Computed values

- Sc₂In, (101̄0) thin film, around 9 angstroms thick, outermost scandium swapped out for lanthanum: PBEsol mean NN distance 2.966 Å, thickness between the outermost atoms 8.110 Å, shortest interatomic distance between a substituted site and the remainder of the film 3.153 Å
- LaNi2Ge2 [I4/mmm], (100) surface, 4.2 Å film: PBEsol mean NN distance 2.406 Å, height difference between the highest and lowest nuclei in the film 2.590 Å, smallest interatomic separation 2.347 Å
- PdTaNbSe₆ [Cm], 2D form, 2 ML: rVV10 mean NN distance 2.571 Å, thickness between the outermost atoms 10.22 Å, mean interlayer spacing ⟨d⟩ 6.280 Å
- Sb4Se3Te3 [Pm], sheet, 1 layer: PBE+D3(BJ) mean NN distance 2.776 Å, thickness between the outermost atoms 12.05 Å, unit-cell edge length a 4.102 Å, b-axis lattice constant 11.36 Å
- Bi₂Te₂S [R3̄m], 2D form, 2 ML: PBE+D3(BJ) mean NN distance 3.006 Å, thickness between the outermost atoms 16.88 Å, mean interlayer spacing ⟨d⟩ 9.839 Å
- Pt2Mo-type VNi₂ (110) surface, d_slab = 6.1 Å: PBEsol mean NN distance 2.413 Å, height difference between the highest and lowest nuclei in the film 4.038 Å, smallest interatomic separation 2.411 Å
- TiC (101̄0) surface [P6₃/mmc], d_slab = 12.4 Å: PBEsol mean NN distance 2.043 Å, height difference between the highest and lowest nuclei in the film 10.24 Å, smallest interatomic separation 2.019 Å
- FeSi2 [Fm-3m], (111) surface, 9.3 Å film: PBE mean NN distance 2.300 Å, height difference between the highest and lowest nuclei in the film 7.323 Å, smallest interatomic separation 2.274 Å
- In6TeS2Se3, sheet: PBE mean NN distance 2.647 Å, thickness between the outermost atoms 5.636 Å, unit-cell edge length a 7.054 Å, average distance between Te and its 3 nearest neighbours 2.865 Å, average distance between S and its 3 nearest neighbours 2.566 Å
- TiGa3 [Pm-3m], (111) surface, 11.4 Å film: r2SCAN mean NN distance 2.703 Å, height difference between the highest and lowest nuclei in the film 9.602 Å, smallest interatomic separation 2.641 Å
- HfZrSi₂ (010) surface [P2₁/m], d_slab = 7.6 Å: PBE mean NN distance 2.554 Å, height difference between the highest and lowest nuclei in the film 5.832 Å, smallest interatomic separation 2.417 Å
- CuSn₄ (010) surface [Ccce], d_slab = 18.1 Å: PBE mean NN distance 2.778 Å, height difference between the highest and lowest nuclei in the film 14.85 Å, smallest interatomic separation 2.728 Å
- Ti₂GaSi (010) surface [Pmc2₁], d_slab = 15.3 Å: PBE mean NN distance 2.551 Å, height difference between the highest and lowest nuclei in the film 14.98 Å, smallest interatomic separation 2.477 Å
- Ca₃Sr (111) surface [Pm3̄m], d_slab = 6.4 Å: r2SCAN mean NN distance 3.859 Å, height difference between the highest and lowest nuclei in the film 3.462 Å, smallest interatomic separation 3.815 Å
- trigonal Te [P3121], (10-11) surface, 16.0 Å film: PBEsol mean NN distance 2.904 Å, height difference between the highest and lowest nuclei in the film 12.36 Å, smallest interatomic separation 2.852 Å
- HfSn2Se6 [C2/m], sheet, 1 layer: PBE+D3(BJ) mean NN distance 2.702 Å, thickness between the outermost atoms 3.215 Å, unit-cell edge length a 3.793 Å, b-axis lattice constant 19.81 Å